0.25 ML O(hcp)/Ru(0001)-(2×2), O atom (bonded to 3 Ru of the surface) of reacted N2O (split into N2 (on Ru) and O (on Ru)), adsorbed at a surface density of 0.99 × 10¹⁴ per cm² | PBEsol ΔSCF on r2SCAN+rVV10 geometries (remark: other products may be lower) | core-level O 1s binding energy (from the Fermi level, calibrated to one measured line) 530.29 eV
hydrogen-passivated silicon (110) surface, reaction GeCl4(g) + H* → GeCl3* + HCl(g) (exchange with a surface group; the two bonds swap partners) at a surface Si atom, simulation cell of area 1.25 nm² | HSE06-D3(BJ)//r2SCAN+rVV10 with a CCSD(T) cluster correction (remark: not checked against measurements) | activation barrier (from the adsorbed state) 2.74 eV | transition-state energy (relative to the separated reactants) 2.34 eV | reverse barrier (from the adsorbed products) 2.64 eV | overall barrier (largest rise from any state to a later one, desorption included) 2.74 eV
amorphous InGaZnO4 quenched at 3 K/ps, O atom (bonded to 1 In, 1 Ga and 1 Zn at 1.85 to 2.22 Å), melt-quench model no. 5, without defects | r2SCAN with semicore states (remark: such values missed their lab check; a learned potential made the glass) | quadrupole coupling C_Q of ¹⁷O 3.71 MHz
gaseous Hf(OEt)⁺, cation of: ethoxohafnium | ωB97M-V//ωB97X-D3(BJ) | ground-state spin multiplicity 1
HCOOH* + O* → HCOO* + OH* on Mo(110) predosed to 10.7 O per nm², A = 1.12 nm² | harmonic transition-state theory on optB88-vdW//rev-vdW-DF2 (remark: the same calculation in rev-vdW-DF2 missed its lab check on clean surfaces' barriers; the layer rearranges into a lower form than its reference; the layer has a lower arrangement that the search missed) | log10 of the forward rate constant in s⁻¹ (200 °C, per site at unit coverages) 11.5 | log10 of the forward rate constant in s⁻¹ (300 °C, per site at unit coverages) 11.8 | log10 of the forward rate constant in s⁻¹ (400 °C, per site at unit coverages) 12.0
the gas-phase ion-pair formation e⁻ + Si(OMe)(OEt) → Si(OMe)⁺ + OEt⁻ + e⁻ | B2GP-PLYP-D3(BJ)//ωB97X-D3(BJ) (remark: not checked against measurements) | thermochemical threshold energy at 0 K 9.29 eV
borophosphosilicate glass with three B and two P to 14 Si (modelled as Si28B6P4O75), reaction B-O + H2O → B-OH + H-O of one molecule with one B-O bond, at one 1.36 Å bond picked for a low product, with the attacked B bonded to 3 O, and the leaving O to 1 B and 1 Si at an angle of 149° to the bond, before the molecule comes | r2SCAN+rVV10 (remark: the glass is a bond-switching model) | Bader charge of the attacked B 2.44 e | Bader charge of the leaving O -1.63 e
Al(CH3)2Cl adsorbed on Al/Sc-terminated Al3Sc(111) | optB88-vdW//rev-vdW-DF2 (remark: the same calculation in rev-vdW-DF2 missed its lab check; some starts fell apart, so it may be short-lived) | adsorption energy (negative if bound) -1.48 eV | formation energy (against Al(s), CH4(g), HCl(g) and H2(g)) -1.55 eV
interstitial hydrogen in amorphous indium zinc oxide (In:Zn = 1:2) | HISS (remark: a learned potential made the glass; not checked against measurements; some of its traps are shallow in r2SCAN, and may ionise in a larger cell) | standard deviation over sites of the energy as a hydroxyl beside two trapped electrons less that as a hydride (charge -1) 0.58 eV
single W atom on suspended single-layer 1H-TaS2 with one V_S in the top face | RPBE on rev-vdW-DF2 geometries (remark: the same calculation in r2SCAN+rVV10 missed its lab check) | binding energy (at its deepest site, against the free atom, positive if bound) 5.05 eV | energy relative to the free atom (at the transition state for passing through) -2.94 eV | energy relative to an adatom on the pristine sheet (at its deepest site) 0.00 eV | energy relative to an adatom on the pristine sheet (at the transition state for passing through) 2.11 eV
Cl on O's site in amorphous In-Ga-Zn oxide (In:Ga:Zn = 1:1:4), at an O site originally bonded to Zn at 1.94 Å, Zn at 1.99 Å, Zn at 2.01 Å, Zn at 2.02 Å | DD-PBE0 (remark: a learned potential made the glass; not checked against measurements; one site in one model; may include the glass's own relaxation) | transition level below conduction band (+1/-1) -0.53 eV
reaction H2O2 + Si(OH)(GeH3)3 → H2O + Si(OH)(GeH3)2(OGeH3) in aqueous solution, 1 M undissociated species in pure water, implicit solvent only | ωB97M-V/SMD//B3LYP-D4 (remark: checked against only a few measurements) | Gibbs energy of reaction at 25 °C -446.1 kJ/mol | electronic energy of reaction -460.7 kJ/mol